Simulation summary

Formula & Space group & Case & Theory & Long-wavelength refractive index (IPA) & Zero-frequency birefringence at the independent-particle level \\
\hline
Ti4SnO10 & P-1 & gap: HSE06, wavelength: 589, thickness: 500 & r2SCAN+rVV10 with independent particles and HSE06's gap, at long wavelengths & 2.33 & 0.183 \\
cubic spinel zinc indate & - & gap: HSE06, wavelength: 589, thickness: 500 & r2SCAN with independent particles and HSE06's gap, at long wavelengths & 1.97 & 0.000 \\
barium tritelluride & P-421m & gap: HSE06, wavelength: 589, thickness: 500 & r2SCAN with independent particles and HSE06's gap, at long wavelengths & 3.22 & 0.073 \\
Cs2NiO2 & I4/mmm & gap: HSE06, wavelength: 589, thickness: 500 & r2SCAN+U with independent particles and HSE06's gap, at long wavelengths & 1.76 & 0.226 \\
Na2NbO12P3Zn & Cc & gap: HSE06, wavelength: 589, thickness: 500 & r2SCAN with independent particles and HSE06's gap, at long wavelengths & 1.73 & 0.014 \\
GeHg2Se4 & I-4 & gap: HSE06, wavelength: 589, thickness: 500 & r2SCAN+rVV10 with independent particles and HSE06's gap, at long wavelengths & 3.00 & 0.085 \\
Ag2In2S3Se & C2 & gap: HSE06, wavelength: 589, thickness: 500 & r2SCAN with independent particles and HSE06's gap, at long wavelengths & 2.53 & 0.042 \\
Cd3TeS2 & Fdd2 & gap: HSE06, wavelength: 589, thickness: 500 & r2SCAN+rVV10 with independent particles and HSE06's gap, at long wavelengths & 2.46 & 0.006 \\
baddeleyite-type tantalum oxynitride & - & gap: G0W0, wavelength: 589, thickness: 500 & r2SCAN with independent particles and G0W0's gap, at long wavelengths & 2.70 & 0.199 \\
ordered Mg0.25Zn0.75O & Cm & gap: HSE06, wavelength: 589, thickness: 500 & r2SCAN with independent particles and HSE06's gap, at long wavelengths & 1.85 & 0.010 \\